Task: estimate the SG4 result for Y8FeSb3Te3Se in R-3m (remark: doubtful: it includes the strain energy of another functional's geometry).
Answer: energy relative to the composition-weighted average of Y8FeSb3Te4 and Y8FeSb3Se4 in their R-3m forms 42.30 meV per atom